DFT results

According to r2SCAN ΔSCF on r2SCAN+rVV10 geometries, an N atom (in C6H18N3Zr; bonded to 2 C and Zr; one of 2 alike) of the adsorbed product of the step O-Zr(NEtMe)3* + NH3 → O-Zr(NH2)(NEtMe)2* + HNEtMe (earlier: Zr(NEtMe)4 binds at O-H and loses NEtMe as HNEtMe) on α-cristobalite SiO2(101) with 4.9 Q³ silanols/nm² (coverage 0.61 per nm²) (remark: its lab check passed, but had no case like this; the product may have lower forms) has a N 1s core ionization energy (relative to the vacuum level of the surface with no adsorbate, calibrated using one experimental peak) of 402.85 eV.
At the B3LYP-D4/C-PCM level, the HF-induced Si-Si cleavage of the SiGe model cluster Si(OH)3-Si(GeH3)3 in water (3 further explicit waters, etchant at 1 mol/L, associative path) (remark: this method missed its lab check) shows a G(top) − G(bottom) at 25 °C for the two points that set the ωB97M-V barrier of 80.0 kJ/mol.
According to DFT-PBEsol, Al0.75Sc0.25N with 6.25% cation-site Si doping compensated by 2.08% cation-site vacancies in the layered-hexagonal (h-BN-type) phase, layers held planar (clamped to the wurtzite phase's (0001) plane at -2% biaxial strain, one quasi-random Al32Sc12Si3N48 cell) (remark: not checked against measurements) has a unit-cell edge length a of 3.154 angstrom and a lattice constant c of 4.592 angstrom.
According to optB86b-vdW, HfSSe on HfS2 with the S plane at the interface (S-Hf-Se upward), sliding from AbC AcB to AbC BaC stacking (sites lettered from the bottom, anions in capitals, strained to a common lattice) (remark: not checked against measurements; sensitive to the choice of valence shells) has an E_b in AbC BaC stacking of 20.67 meV/Å^2, an E_b for sliding out of AbC BaC stacking of 12.43 meV per unit cell, a sliding barrier per unit area out of AbC BaC stacking of 1.083 meV/Å^2, an E_b for sliding out of AbC AcB stacking of 11.16 meV per unit cell and a maximum interlayer shear stress for sliding out of AbC BaC stacking of 254 MPa.
At the ωB97X-D3(BJ) level, gaseous Co(SiClF2)(tmeda)Cl (tmeda: tetramethylethylenediamine) shows a dipole moment of 9.70 D.
According to DFT-r2SCAN, a N-for-Te substitution (N_Te) in ZnTe (charge -1, Td symmetry) has an average N–Zn bond length (4 bonds of the defect N, 64-site supercell, single k-point) of 1.992 angstrom and a net spin magnetic moment of 0 μ_B.
According to PBE0-D3(BJ)/SMD//B3LYP-D4, the aqueous cleavage of the In-P bond of In(OH)2(H2O)-PH2 (a cluster model of InP) by OH⁻ (4 further explicit waters, etchant at 1 mol/L, hydrolysis) (remark: this method missed its lab check; includes the metal's uptake of water; the metal may hold too few waters) has a relative Gibbs energy of the pre-reactive complex (25 °C, separated reactants as zero) of -42.2 kJ/mol, a first transition-state Gibbs energy relative to separated reactants for In–P bond breaking at 25 °C of 65.9 kJ/mol, a ΔG_INT relative to infinitely separated reactants (bond cleaved, no new group besides water bound to the metal), 25 °C of 53.5 kJ/mol, a free energy of the hydrogen-transfer transition state TS2 with respect to the isolated reactants at 25 °C of 57.7 kJ/mol and a Gibbs energy ΔG of the post-reactive complex relative to the reactants at infinite separation (25 °C) of -0.3 kJ/mol.
According to ωB97M-V//ωB97X-D3(BJ), BBr2CH3 + Al(CH3)3 → BBr(CH3)2 + Al(CH3)2Br (gas-phase ligand exchange) (remark: not checked against measurements) has a Δ‡H at 298 K (singlet PES, referenced to separated reactants) of -11.0 kJ/mol.
At the DFT-r2SCAN level, the Al-B pair (Al_Ga–B_Ga) in GaN (charge +1, Cs symmetry, local vibrational mode: the 2nd highest of 10 found about its light atoms) (remark: further local modes may be missing) shows a mode kinetic energy fraction on the defect B of 0.66, a normalized kinetic energy distribution (KED) weight in the mode for a neighboring N atom 1.54 Å away from the defect's B of 0.14, a mode kinetic energy fraction on N at 1.53 Å from the defect B atom (higher value of 2 such neighbors) of 0.08, a fraction of the mode's kinetic energy on an N atom 1.53 Å from the defect's B (smaller fraction of 2 such atoms) of 0.06 and an angle between the c axis and the displacement of the defect B atom of 90 degrees.
At the DFT-r2SCAN level, an Al vacancy near the interface of Si3N4 on polar Al0.25Ga0.75N surfaces (1.4 Å into the Al0.25Ga0.75N from interface 2, the N face, (000-1), of Al0.25Ga0.75N against Si3N4, at a site bonded to 4 N) (remark: one site in one model; includes a wider rearrangement of the stack; not converged with the cell's size; a broken-symmetry spin state; the same calculation in HSE06 missed its lab check) shows an effective correlation energy U (negative for negative-U behavior), charge state -1 of -0.07 eV.
At the RPBE//rev-vdW-DF2 level, AlH3F adsorbed on Al-terminated D023-ZrAl3(110) (remark: the same calculation in rev-vdW-DF2 missed its lab check) shows a formation energy E_f with respect to solid aluminum and gaseous HF and H2 of -1.86 eV.
According to r2SCAN with HSE06 band edges, a vanadium-for-Ge substitution in α-quartz GeO2 (P3_121, trigonal) (with the pure elements as reservoirs) (remark: not checked against measurements) has a midgap formation energy of -2.90 eV and a thermodynamically stable charge state at E_F = E_VBM + E_g/2 of 1 e.
At the DFT-r2SCAN level, SrF2 (Fm-3m, cubic) (fluorite-type structure, in shear on (111) along [11-2], other stresses relaxed) shows a volume strain ε_V under 21% applied shear strain of 0.8 %.
According to r2SCAN on r2SCAN+rVV10 geometries, a surface Ir atom (bonded to 9 Ir, and to O of the adsorbate; 0.1 Å above the adsorbate-free surface's top heavy atom) beside intact adsorbed SiMe3(OH) on clean Ir(111) surface (coverage 0.98 per nm²) has an atoms-in-molecules (AIM) charge on Ir in the ground state of 0.13 e and a Bader charge on core-ionised Ir, counting the hole's positive charge of -0.03 e.
At the LAK on r2SCAN geometries level, an In atom (bonded to 7 O; 3.80 Å from the defect) at an O vacancy holding one H (charge -1; as H on metal; the missing O was bonded to 1 In and 2 Ga; nearest metals Ga at 1.7 Å, Ga at 1.9 Å, In at 1.9 Å, In at 3.2 Å and In at 3.3 Å) in non-crystalline In-Ga oxide of metal composition In:Ga = 2:1 (remark: such values missed their lab check, which had only other elements; a learned potential made the glass; it may ionize in a larger cell; metals trap two of the electrons, and in HSE06 such forms are almost never as stable as charge +1) shows a C_Q(¹¹⁵In) of 153 MHz.
At the rev-vdW-DF2 level, the band of the wag of NH2 bonded to Hf and Si (the 3rd highest in wavenumber of 3 such; one mode per cell) at the reacting site before the step N-HfCl3* + N2H4 → N-HfCl2(NHNH2)* + HCl (earlier: HfCl4 binds at N-H and loses Cl as HCl) on β-phase Si3N4 (0001) surface with areal densities of 6.0 NH2/nm² and 6.0 NH/nm² (1.5 nm² cell) (remark: such values missed their lab check in r2SCAN+rVV10; less sure, as it couples to atoms that were held) shows a vibrational frequency in the harmonic approximation of 721 cm⁻¹.